* 4H-SiC (space group P63mc), B on Si's site next to Be on Si's site, 4H polytype, charge 0, spin 1/2, on the hexagonal site of Si and the hexagonal site of Si, about C1 symmetry, nucleus: Be with 3 C at 1.77 to 1.82 Å, part of the defect, 1.82 Å from the atom with the most spin: PBEsol on HSE06 geometries (remark: the cell is far too small for this state) isotropic hyperfine coupling constant for ⁹Be 0.59 MHz, dipolar hyperfine coupling constant T of ⁹Be (A∥ = a_iso + 2T) -0.44 MHz, ⁹Be nuclear quadrupolar coupling constant C_Q 2.00 MHz, Voronoi atomic spin population ρ 0.014 electrons
* cubic diamond (carbon), Be_C, charge 0, spin 1, about Cs symmetry, nucleus: Be with 4 C at 1.61 to 1.74 Å, part of the defect, 1.74 Å from the atom with the most spin: HSE06 isotropic hyperfine coupling constant for ⁹Be 3.36 MHz, dipolar hyperfine coupling constant T of ⁹Be (A∥ = a_iso + 2T) 1.93 MHz, ⁹Be nuclear quadrupolar coupling constant C_Q -1.84 MHz, asymmetry parameter of the electric-field-gradient (EFG) tensor 0.28, Voronoi atomic spin population ρ 0.232 electrons, integrated s spin density inside the atomic PAW sphere -0.001 electrons
* wurtzite aluminium nitride, Ge_Al–Be_Al pair, charge +1, spin 1/2, about C1 symmetry, nucleus: Be with 3 N at 1.70 to 1.77 Å, part of the defect, 2.56 Å from the atom with the most spin: DD-PBE0 on HSE06 geometries isotropic hyperfine coupling constant for ⁹Be 1.52 MHz, dipolar hyperfine coupling constant T of ⁹Be (A∥ = a_iso + 2T) -0.61 MHz, ⁹Be nuclear quadrupolar coupling constant C_Q 1.98 MHz, Voronoi atomic spin population ρ 0.008 electrons